DFT results

According to r²SCAN on HSE06 geometries, a complex of a vacancy and substitutional gallium in silicon-I (charge 0, spin 1/2, about Cs symmetry, nucleus: Si with 4 Si at 2.36 Å, 3.83 Å from the atom with the most spin) (remark: the isotropic part lacks core polarization) has a ²⁹Si isotropic hyperfine coupling constant of -27.3 MHz and an anisotropic ²⁹Si hyperfine constant b (A∥ = a + 2b) of -4.29 MHz.
According to PBEsol on HSE06 geometries, a complex of the oxygen interstitial and an oxygen substitutional on nitrogen in β-silicon nitride (P6₃/m, no. 176) (charge 0, spin 1/2, on the N site with 3 Si at a mean 1.73 Å, about Cs symmetry, nucleus: Si with 4 N at 1.73 to 1.77 Å, 2.49 Å from the atom with the most spin) (remark: the isotropic part lacks core polarization) has a ²⁹Si isotropic hyperfine coupling constant of -4.82 MHz and an anisotropic ²⁹Si hyperfine constant b (A∥ = a + 2b) of -0.71 MHz.
At the PBEsol on HSE06 geometries level, a zinc substitutional on silicon in 4H-silicon carbide (4H polytype, charge +1, spin 3/2, on the hexagonal site of Si, about C3v symmetry, nucleus: Si with 4 C at 1.87 to 1.89 Å, 1.87 Å from the atom with the most spin, mean of 6 alike) (remark: the isotropic part lacks core polarization) shows a ²⁹Si isotropic hyperfine coupling constant of 4.59 MHz and an anisotropic ²⁹Si hyperfine constant b (A∥ = a + 2b) of -0.51 MHz.
According to DFT-HSE06, a complex of a fluorine substitutional on oxygen and an aluminum substitutional on silicon in α-quartz silica (charge -1, spin 1/2, about C1 symmetry, nucleus: Si with 3 O at 1.63 to 1.65 Å, with the most spin) (remark: this charge is never the stable one; the isotropic part lacks core polarization) has a ²⁹Si isotropic hyperfine coupling constant of -1230 MHz and an anisotropic ²⁹Si hyperfine constant b (A∥ = a + 2b) of -50.5 MHz.